Simulation summary

F-decorated N vacancy near the interface of Al₀.₂₅Ga₀.₇₅N grown pseudomorphically on GaN(0001), 1.6 Å deep in GaN, interface 1, Ga-face (0001) GaN/Al₀.₂₅Ga₀.₇₅N / HSE06 (remark: one site in one model; not checked against measurements) / binding energy of F relative to an interstitial F 5.1 Å into the GaN, EF at the VBM of GaN (positive = bound): 7.03 eV